First-principles data

## Mo (space group Im-3m), (001) surface, 6.3 Å film
DFT (LDA) results
vacuum work function: 4.17 eV
experiment: work function = 4.53 eV (bcc, single crystal, (001) face)

## MoSeTe (space group #187), neutral Se-on-Mo antisite defect (next to 6 Se), 24-site supercell
DFT (LDA) results
largest single-site spin moment (m_max): 0.000 μ_B

## Sn₃SSeTe(112̄0) surface (space group #156), 8.5-Å-thick slab
optB86b-vdW results
ionisation energy: 4.66 eV

## lithium nitride hydride, (001) slab, thickness: approx. 10 Å
PBE0@PBE results
electron affinity: 1.04 eV

## cubic Laves phase SrPd2 (space group Fd-3m), neutral Pd vacancy, 24-atom cell, Pd-rich
DFT-PBEsol results
ΔEf: 1.85 eV

## Zr₅C₂N₃ (space group #166)
DFT-PBEsol results
a: 3.257 Å
unit-cell parameter c: 39.85 Å

## HfZr2CN2 (space group P-3m1), neutral Hf-on-Zr antisite, 24-atom cell, from the pure elements
DFT (r2SCAN) results
remark: doubtful: it includes the strain energy of another functional's geometry
ΔEf: -0.12 eV

## CuCd₂GaS₄ (space group #121), Ag replacing Cu, 1 in every 5 substituted
DFT-PBE results
substitution energy: 0.14 eV

## Si₃C₂Ge(100) surface (space group #44), 6.2-Å-thick slab
PET-OMAD-S (machine-learned potential) results
surface energy σ: 1.67 J m-2

## BaSnF4 (space group P4/nmm)
PBE+D3(BJ) results
V/N: 17.5 Å^3/atom

## HfPt₂SeS₄Te (space group #8)
optB88-vdW results
remark: doubtful
density of states within about 0.4 eV of the Fermi energy: 0.191 states/eV per atom

## In₂Ga₃PAs₄ (space group #8), neutral Ga vacancy defect (site 1 of 3), 30-site supercell
DFT-PBEsol results
remark: doubtful: the moment doesn't fit the electron count, so bands are partly filled on this k-mesh
theoretical HOMO-LUMO energy gap ΔEHL: 0.000 eV